DFT results

r2SCAN+rVV10 run on C7H7IO2 (P21) finished: K0 = 10 GPa
r2SCAN meta-GGA run on intermetallic Ag4In3Sn (Pmm2) finished: K0 = 66 GPa
r2SCAN meta-GGA run on magnesium palladium telluride (MgPdTe) (F-43m) finished: K0 = 83 GPa
r2SCAN meta-GGA run on intermetallic CaGaAl (C2/m) finished: K0 = 56 GPa